α-quartz SiO2(10-10) slab with vicinal silanols at 7.6 per nm², band of the Si-O stretch of OH bonded to Si (mixed with the motion of the slab's own bonds; the highest in wavenumber of 3 such; one mode per cell) at the reacting site after the step O-H* + HfCl4 → O-HfCl3* + HCl, 1.3 nm² cell by rev-vdW-DF2 (remark: not checked against measurements; the product may have lower forms) -> infrared band strength per cell for out-of-plane polarisation 73 km/mol